r²SCAN run on Ba4Sn5Ge2 (P2/m) finished: absorption of a small sphere in water (400 to 700 nm) = 15 μm²/μm³, absorption of a small sphere in water (700 to 1350 nm) = 7.9 μm²/μm³
r²SCAN run on Rh3ZnGa2 (P4/mmm) finished: absorption of a small sphere in water (400 to 700 nm) = 15 μm²/μm³, absorption of a small sphere in water (700 to 1350 nm) = 6.9 μm²/μm³
r²SCAN run on YScS (Pmmn) finished: absorption of a small sphere in water (400 to 700 nm) = 30 μm²/μm³, absorption of a small sphere in water (700 to 1350 nm) = 7.7 μm²/μm³
r²SCAN run on LaY2In2 (Cmcm) finished: absorption of a small sphere in water (400 to 700 nm) = 16 μm²/μm³, absorption of a small sphere in water (700 to 1350 nm) = 4.1 μm²/μm³
r²SCAN run on Ni2SnBi (Pmmn) finished: absorption of a small sphere in water (400 to 700 nm) = 14 μm²/μm³, absorption of a small sphere in water (700 to 1350 nm) = 4.7 μm²/μm³
r²SCAN run on GeV4Se4S4 (F-43m) finished: absorption of a small sphere in water (400 to 700 nm) = 8.5 μm²/μm³, absorption of a small sphere in water (700 to 1350 nm) = 6.6 μm²/μm³
r²SCAN run on Zr4ZnP (P4/mcc) finished: absorption of a small sphere in water (400 to 700 nm) = 17 μm²/μm³, absorption of a small sphere in water (700 to 1350 nm) = 4.9 μm²/μm³
r²SCAN run on AgGaAl6 (P4/mmm) finished: absorption of a small sphere in water (400 to 700 nm) = 3.0 μm²/μm³, absorption of a small sphere in water (700 to 1350 nm) = 0.77 μm²/μm³
r²SCAN run on ZrTa4S8 (P63/mmc) finished: absorption of a small sphere in water (400 to 700 nm) = 10 μm²/μm³, absorption of a small sphere in water (700 to 1350 nm) = 3.5 μm²/μm³
r²SCAN run on Ta3IrAl2C (Fd-3m) finished: absorption of a small sphere in water (400 to 700 nm) = 14 μm²/μm³, absorption of a small sphere in water (700 to 1350 nm) = 4.9 μm²/μm³
r²SCAN run on Ca3Pd2Sb3 (Cmcm) finished: absorption of a small sphere in water (400 to 700 nm) = 14 μm²/μm³, absorption of a small sphere in water (700 to 1350 nm) = 5.7 μm²/μm³
r²SCAN run on PdAu2 (I4/mmm) finished: absorption of a small sphere in water (400 to 700 nm) = 21 μm²/μm³, absorption of a small sphere in water (700 to 1350 nm) = 5.1 μm²/μm³